BaSrBi2O2Te3 in Cm, No. 8 (with the lattice vectors of BaSrBi2O2Se3) was studied in hybrid DFT (HSE06), where its calculated smallest valence-to-conduction band gap at the same k-point equals 1.619 eV.
Within DFT-PBEsol, Th2N2Se in P-3m1, No. 164 (uniaxial strain ε = -1% along [1-100]) is found to have a volume of 19.7 Å3/atom.
Within DFT (r2SCAN), Ti2VSi3 in Amm2, No. 38 ((100) plane strained biaxially by +0.8%) is found to have a longest Ti–X distance (X = first-shell neighbor) of 2.941 Å and a relative change in the (100) interplanar spacing of -0.799 %.
Mg2ScSn in P4/mmm, No. 123 (at 4 GPa) was studied in HISS, where its density of states within about 0.2 eV of the Fermi energy equals 0.270 states/eV per atom and its Fermi-surface average of v_F equals 8.546 10⁵ m/s.
MgGaP in P4/nmm, No. 129 was studied in MS-B86bl, where its density of states within about 0.2 eV of the Fermi energy equals 0.370 states/eV per atom.
Ag2AlBSe4 in I-4, No. 82 was studied in DFT-PBEsol (remark: without LO-TO splitting), where its ω_max(Γ) equals 545 cm⁻¹.
LiTiRhSi in F-43m, No. 216 was studied in DFT-PBEsol, where its ν_VRH equals 0.268, its aggregate compressional wave velocity V_P equals 6.942 km s⁻¹, its aggregate shear-wave velocity V_S equals 3.910 km s⁻¹ and its θ_D^el equals 552.5 K.
KNaZrCl6 in I-4, No. 82 was studied in DFT-PBEsol, where its E_f equals -1.93 eV atom⁻¹.
Within PET-OMat-S (machine-learned potential), ZrNi2Cu3 in P6/mmm, No. 191 is found to have a volume of 13.4 Å3/atom.
TiCu2 in Cmcm, No. 63 was studied in vdW-DF-cx, where its calculated E_gap equals 0.00 eV.
Within DFT (r2SCAN), CsRbCa2Sb2 in P4mm, No. 99 is found to have an E_f of -1.01 eV atom⁻¹.
LaFe2SbAs in Cmcm, No. 63 was studied in HISS (remark: doubtful: the cell isn't fully relaxed), where its calculated E_gap equals 0.00 eV.
Within DFT (r2SCAN), Mo4RhPt3 in Amm2, No. 38 is found to have an EPC constant λ of 0.363 and an electron mean free path (EMFP) at 300 K of 8.168 nm.
Within rVV10, F in R-3m, No. 166 (at 4 GPa) (remark: doubtful: two programs disagree under rVV10) is found to have a volume of 11.2 Å3/atom.
Pd2AuAl in P4/mmm was studied in MS-B86bl, where its E_f equals -0.67 eV atom⁻¹.
Within MACE-MPA-0 (machine-learned potential), LuAgSSe in R-3m is found to have a lowest optical-branch frequency at the BZ center (negative for an imaginary mode) of 42.19 cm⁻¹.
SnGe3O4 in P1, No. 1 ((001) plane strained biaxially by +0.75%) was studied in hybrid DFT (HSE06), where its calculated smallest valence-to-conduction band gap at the same k-point equals 2.657 eV.
HfZrMoAu in F-43m, No. 216 was studied in DFT-PBEsol, where its E_f equals -0.28 eV atom⁻¹.
Within PET-OMat-S (machine-learned potential), MnGe4 in Im-3m, No. 229 is found to have a K_0 of 46 GPa.
Within SevenNet-0 (machine-learned potential), Sr2MnO3 in Immm, No. 71 is found to have a volume of 15.7 Å3/atom.
Within DFT-PBEsol, MgBePN3 in Cm, No. 8 is found to have a volume of 9.5 Å3/atom.
Within GW (G0W0@r2SCAN), beta-SeO2 ((001) plane strained biaxially by -0.8%) is found to have a calculated E_gap of 5.77 eV.
Fe2AlGe in Fm-3m was studied in WC, where its density of states within about 0.2 eV of the Fermi energy equals 0.885 states/eV per atom, its Fermi-surface average of v_F equals 2.998 10⁵ m/s and its largest local spin magnetic moment μ_spin equals 0.000 μB.
Within WC, LiRbHgTe in F-43m (remark: without LO-TO splitting) is found to have an ω_max(Γ) of 124 cm⁻¹.